Calculated properties

4H-SiC (P63mc), vacancy of Si next to interstitial F, 4H polytype, charge 0, spin 3/2, on the hexagonal site of Si, about Cs symmetry, nucleus: C with 3 Si at 1.83 to 1.84 Å, with the most spin, mean of 3 alike; HSE06 (remark: a state with opposed spins is lower; not HSE06's ground state); ¹³C isotropic hyperfine parameter a$_{iso}$: 34.8 MHz; ¹³C anisotropic hyperfine parameter b (A∥ = a + 2b): 22.2 MHz; net spin within the atom's Voronoi cell: 0.741 electrons; s-orbital spin population in the atom's PAW sphere: 0.028 electrons; p-orbital spin population in the atom's PAW sphere: 0.375 electrons
diamond (C), Cl$_\text{C}$ defect, charge -1, spin 1, about C2v symmetry, nucleus: C with 4 C at 1.53 to 1.59 Å, 3.7 Å from the atom with the most spin, mean of 2 alike; r2SCAN on HSE06 geometries (remark: in a test radical the isotropic part was over 25% off the all-electron value); ¹³C isotropic hyperfine parameter a$_{iso}$: 16.6 MHz; ¹³C anisotropic hyperfine parameter b (A∥ = a + 2b): 0.48 MHz